First-principles data

Task: estimate the r2SCAN result for BaAl2Sb2O7 (R32, rhombohedral).
Answer: quadrupole coupling size (Al) 2.30 MHz, highest NQR line (Al) 0.690 MHz, field gradient Vzz (Sb) -34.5 ×10²¹ V/m², field gradient's asymmetry (Sb) 0.00, quadrupole coupling size (Sb) 453 MHz and highest NQR line (Sb) 136 MHz

Q: What does r2SCAN+rVV10 give for Cs2CdCl3F (Immm)?
A: The formation energy is -2.2 eV/atom.

Task: estimate the r2SCAN result for Ca2RhIr3Ga4 (P-4m2, tetragonal).
Answer: interband ε2 (0.5 eV) 66, interband ε2 (0.75 eV) 49, interband ε2 (1 eV) 33, interband ε2 (1.25 eV) 26, interband ε2 (1.5 eV) 28 and interband ε2 (2 eV) 23

Q: What does r2SCAN give for YbCr2Al20 (Fd-3m, cubic)?
A: The states at Fermi level with spin-orbit coupling is 0.39 per eV per atom.

Q: What does r2SCAN give for Sc4RhAu2Zn (R-3m)?
A: The states at the Fermi level is 0.61 per eV per atom.

Task: estimate the r2SCAN result for Ho2Pt9Ge3 (C2/c, monoclinic) (remark: 4f levels left out).
Answer: calculated band gap 0.0 eV

Task: estimate the r2SCAN result for LaCoZr2N4 (Cmcm, orthorhombic).
Answer: field gradient Vzz (La) -9.45 ×10²¹ V/m², field gradient's asymmetry (La) 0.80, quadrupole coupling size (La) 47.1 MHz, highest NQR line (La) 9.40 MHz, field gradient Vzz (Co) 5.23 ×10²¹ V/m² and field gradient's asymmetry (Co) 0.32

Task: estimate the r2SCAN result for K4BaH6 (Cmcm, orthorhombic).
Answer: mean Bader charge (K) 0.78 e, mean Bader charge (Ba) 1.45 e and mean Bader charge (H) -0.76 e